Computed values

Task: estimate the DFT (r2SCAN) result for Zr32Cu31Ta19P18 glass (remark: a learned potential made the glass; this method failed its lab check).
Answer: total thermal conductivity κ_tot at 600 K 7.92 W/(m·K)

Task: estimate the DFT (r2SCAN) result for W79Si21 glass (remark: a learned potential made the glass; some cells are partly ordered; this method failed its lab check).
Answer: total thermal conductivity κ_tot at 100 K 1.94 W/(m·K), total thermal conductivity κ_tot at 150 K 2.75 W/(m·K), total thermal conductivity κ_tot at 200 K 3.52 W/(m·K), total thermal conductivity κ_tot at 250 K 4.28 W/(m·K), total thermal conductivity κ_tot at 400 K 6.57 W/(m·K) and total thermal conductivity κ_tot at 500 K 8.13 W/(m·K)

Q: What does DFT (r2SCAN) give for Ta36Si14N50 glass (remark: a learned potential made the glass; this method failed its lab check)?
A: The total thermal conductivity κ_tot at 100 K is 0.670 W/(m·K), the total thermal conductivity κ_tot at 150 K is 0.903 W/(m·K), the total thermal conductivity κ_tot at 200 K is 1.11 W/(m·K), the total thermal conductivity κ_tot at 250 K is 1.31 W/(m·K), the total thermal conductivity κ_tot at 400 K is 1.88 W/(m·K) and the total thermal conductivity κ_tot at 500 K is 2.26 W/(m·K).

Task: estimate the DFT (r2SCAN) result for amorphous Ti58Mo24Si12W6 (remark: a learned potential made the glass; this method failed its lab check).
Answer: total thermal conductivity κ_tot at 100 K 1.97 W/(m·K), total thermal conductivity κ_tot at 150 K 2.81 W/(m·K), total thermal conductivity κ_tot at 200 K 3.59 W/(m·K), total thermal conductivity κ_tot at 250 K 4.36 W/(m·K), total thermal conductivity κ_tot at 400 K 6.65 W/(m·K) and total thermal conductivity κ_tot at 500 K 8.22 W/(m·K)